When Ba2ICl3 (P-4m2) is calculated with r²SCAN+rVV10 shifted to the HSE06 gap, the refractive index at long wavelengths is 1.77, the electronic permittivity is 3.12, the refractive index at 589 nm is 1.80, the birefringence at long wavelengths is 0.007, the birefringence at 589 nm is 0.007 and the Abbe number is 36. We ran r²SCAN+rVV10 shifted to the HSE06 gap on K2Pb2S3 (I213) and found that its refractive index at long wavelengths is 2.52, its electronic permittivity is 6.37, its refractive index at 589 nm is 2.99, its onset of direct absorption at 1 per μm is 2.27 eV, its computed onset above band gap is 0.05 eV and its onset of direct absorption at 10 per μm is 2.41 eV. We ran r²SCAN shifted to the HSE06 gap with spin–orbit coupling on CsKCa2Bi2 (P4mm) and found that its refractive index at long wavelengths is 2.67, its electronic permittivity is 7.13, its refractive index at 589 nm is 3.39, its birefringence at long wavelengths is 0.033, its birefringence at 589 nm is 0.030 and its onset of direct absorption at 1 per μm is 1.39 eV. When LiBiGe3Te5 (R3m) is calculated with r²SCAN shifted to the HSE06 gap with spin–orbit coupling, the refractive index at long wavelengths is 5.53, the electronic permittivity is 30.6, the refractive index at 589 nm is 5.57, the birefringence at long wavelengths is 0.592, the birefringence at 589 nm is 0.750 and the onset of direct absorption at 1 per μm is 0.64 eV.